YB2Br [I4/mmm] by DFT-PBE -> net moment 0.0 μB/atom
Cr5Si3B [P63/mcm] by DFT-PBE -> shear modulus 128 GPa, Young's modulus 319 GPa
La6Co13Sn [#140] by DFT-r2SCAN -> density 7.50 g/cm³, energy above competing phases 11 meV/atom, cohesive energy 4.55 eV/atom, states at Fermi level 0.62 per eV per atom
BaSrSbI [R3m] by DFT-r2SCAN -> energy of formation -1.6 eV/atom
Ca3LaSbTe3 [#132] by DFT-HSE06 -> calculated least direct gap 0.78 eV
BeInAlTe4 [I-4] by DFT-r2SCAN -> net moment 0.0 μB/atom
PtPoO4 [#18] by r²SCAN+rVV10 -> calculated band gap 0.5 eV
Ba7Ir4 [#217] by DFT-r2SCAN -> net moment 0.1 μB/atom
NaCo3O4 [#121] by r²SCAN+U -> energy of formation -1.3 eV/atom
Ba2CoMnO4 [#2] by r²SCAN+U -> net moment 0.0 μB/atom
Cr2V3Se6 [#146] by DFT-HSE06 -> calculated least direct gap 1.07 eV
LiLu2CuTe4 [#156] by r²SCAN+rVV10 -> density 7.14 g/cm³, energy above competing phases 26 meV/atom, cohesive energy 4.32 eV/atom
MnPoBr6 [R3] by r²SCAN+U+rVV10 (remark: the magnetic order is undecided) -> net moment 0.0 μB/atom
V2O2F [#12] by r²SCAN+rVV10 -> lead of parallel spins over the best other order -137 meV per magnetic atom
Tl2Cu3O4 [#65] by r²SCAN+rVV10 -> net moment 0.0 μB/atom
YTe2 [#129] by DFT-r2SCAN -> energy of formation -1.3 eV/atom